- alpha-cristobalite SiO2 (101) surface carrying 4.9 × 10¹⁴ single silanols/cm², band of the O-H stretch of OH bonded to Si (one mode per cell) at the reacting site before the step O-SiMe3* + Si2Cl6 → O-Si(SiCl3)Cl2* + SiMe3Cl (earlier: SiMe3(NMe2) binds at O-H and loses NMe2 as HNMe2; SiCl3 = trichlorosilyl), cell area 1.6 nm²: rev-vdW-DF2 mean length of the stretching bonds 0.974 Å